Simulation summary

Task: estimate the r2SCAN+U+rVV10 result for Cu₂AuCl₆ [C2/c].
Answer: E_form -0.55 eV/atom

Task: estimate the DFT-r2SCAN result for MgRh₆SiSb₃ [P6̄m2].
Answer: E_form -0.56 eV/atom

Q: What does DFT-r2SCAN give for Pd4Te3Se2 [C2/m]?
A: The E_form is -0.29 eV/atom.

Q: What does DFT-r2SCAN give for Ca₃LaS₄ [Cmmm]?
A: The E_form is -2.41 eV/atom.

Q: What does DFT-r2SCAN give for TmRuGa₃ [Pm3̄m]?
A: The E_form is -0.64 eV/atom.

Q: What does r2SCAN+rVV10 give for Ba₃PtAs [P2₁/c]?
A: The E_form is -1.01 eV/atom.

Task: estimate the DFT-r2SCAN result for Ti₄Cr₄Si₇ [I4/mmm].
Answer: E_form -0.48 eV/atom

Q: What does DFT-r2SCAN give for Rb2SrCd2O4 [C2/m]?
A: The E_form is -1.64 eV/atom.